Simulation summary

tetragonal Sc2PtAlS [P4/nmm] / DFT (r2SCAN) / density of states at the Fermi energy including spin-orbit interaction: 0.54 per eV per atom / atomisation energy per atom including spin-orbit effects: 5.43 eV per atom
orthorhombic RuIr3Si2 [Pmc2_1] / DFT (r2SCAN) / density of states at the Fermi energy including spin-orbit interaction: 0.40 per eV per atom / atomisation energy per atom including spin-orbit effects: 6.24 eV per atom
tetragonal Ti4AuZn [P4/mmm] / DFT (r2SCAN) / density of states at the Fermi energy including spin-orbit interaction: 0.65 per eV per atom
tetragonal HfTa2Pd9 [I4/mmm] / DFT (r2SCAN) / density of states at the Fermi energy including spin-orbit interaction: 0.32 per eV per atom
orthorhombic La8In3Sn [Pmmn] / DFT (r2SCAN) / density of states at the Fermi energy including spin-orbit interaction: 0.74 per eV per atom
orthorhombic HfTi5Pt6 [Cmmm] / DFT (r2SCAN) / density of states at the Fermi energy including spin-orbit interaction: 0.59 per eV per atom / atomisation energy per atom including spin-orbit effects: 5.99 eV per atom
tetragonal WPt6Cu [P4/mmm] / DFT (r2SCAN) / density of states at the Fermi energy including spin-orbit interaction: 0.59 per eV per atom / atomisation energy per atom including spin-orbit effects: 5.52 eV per atom
RhAu2Sn4 [C2/m] / DFT (r2SCAN) / density of states at the Fermi energy including spin-orbit interaction: 0.36 per eV per atom